DFT results

gas-phase dissociation AlBr3(NCMe)⁺ → AlBr3⁺ + MeCN, NCMe: acetonitrile
functional: ωB97M-V//ωB97X-D3(BJ)
remark: not checked against measurements
dissociation energy at 0 K: 2.50 eV

gas-phase dissociation Zn(OH)(hfac)⁻ → Zn(hfac) + OH⁻, hfac: hexafluoroacetylacetonato
functional: ωB97M-V//ωB97X-D3(BJ)
remark: not checked against measurements
dissociation energy at 0 K: 4.43 eV

the gas-phase dissociation AlF(OH)2⁻ → Al(OH)2⁻ + F
functional: ωB97M-V//ωB97X-D3(BJ)
remark: not checked against measurements
dissociation energy at 0 K: 5.47 eV

gas-phase dissociation Nb(OEt)2⁻ → Nb(OEt) + OEt⁻
functional: ωB97M-V//ωB97X-D3(BJ)
remark: not checked against measurements
dissociation energy at 0 K: 4.12 eV

the gas-phase dissociation IrMeCl2⁺ → IrMeCl + Cl⁺
functional: ωB97M-V//ωB97X-D3(BJ)
remark: not checked against measurements; a ground state's spin is unsure
dissociation energy at 0 K: 7.16 eV

dissociation of MnH(CO)⁻ into Mn(CO) and H⁻ in the gas phase
functional: ωB97M-V//ωB97X-D3(BJ)
remark: not checked against measurements; spin-contaminated; a ligand is only loosely held, with no true bond
dissociation energy at 0 K: 2.14 eV

gas-phase dissociation TiCpCl3⁻ → TiCl3 + Cp⁻
functional: ωB97M-V//ωB97X-D3(BJ)
remark: not checked against measurements
dissociation energy at 0 K: 3.58 eV

reaction WOS⁺(g) → WS⁺(g) + O(g)
functional: ωB97M-V//ωB97X-D3(BJ)
remark: not checked against measurements
dissociation energy at 0 K: 6.09 eV

reaction RuOI2⁺(g) → RuOI⁺(g) + I(g)
functional: ωB97M-V//ωB97X-D3(BJ)
remark: not checked against measurements; a ground state's spin is unsure; spin-contaminated
dissociation energy at 0 K: 2.12 eV

reaction ZnCl(OSiH3)⁺(g) → Zn(OSiH3)⁺(g) + Cl(g)
functional: ωB97M-V//ωB97X-D3(BJ)
remark: not checked against measurements
dissociation energy at 0 K: 2.87 eV

gas-phase dissociation GaCl2(OtBu)⁺ → GaCl2 + OtBu⁺ (rearranged)
functional: ωB97M-V//ωB97X-D3(BJ)
remark: not checked against measurements
dissociation energy at 0 K: 0.06 eV

the gas-phase dissociation In(allyl)⁺ → In⁺ + allyl
functional: ωB97M-V//ωB97X-D3(BJ)
remark: not checked against measurements
dissociation energy at 0 K: 0.74 eV